When a complex of Fe at the Ga position and Si at the Ga position in wurtzite GaN (space group P63mc) (charge +1, spin 5/2, about C1 symmetry, nucleus: Ga with 4 N at 1.93 to 2.01 Å, 3.15 Å from the atom with the most spin) is calculated with r2SCAN on HSE06 geometries, the quadrupole coupling eQVzz/h of ⁶⁹Ga is 14.6 MHz and the net spin on the atom (in its Voronoi cell) is 0.011 electrons.

When Mo at the Ga position in beta-Ga2O3 (charge 0, spin 3/2, on the Ga site with 6 O at a mean 2.00 Å, about Cs symmetry, nucleus: Ga with 6 O at 1.93 to 2.09 Å, 3.12 Å from the atom with the most spin, mean of 2 alike) is calculated with r2SCAN on HSE06 geometries, the quadrupole coupling eQVzz/h of ⁶⁹Ga is 11.6 MHz and the net spin on the atom (in its Voronoi cell) is 0.007 electrons.